{"compound": "TiCo2NiSi2 (titanium cobalt nickel silicide)", "space_group": "Pmn21", "system": "neutral Ni_{Ti} center, 24-atom cell", "method": "TM", "near-Fermi-level density of states (DOS, window half-width ≈ 0.4 eV) [states/eV per atom]": 0.701}
{"compound": "HfTiAsP(11-20) slab", "space_group": "P-3m1", "system": "9.0 Å film", "method": "HSE06 hybrid DFT", "near-Fermi-level density of states (DOS, window half-width ≈ 0.2 eV) [states/eV per atom]": 0.344}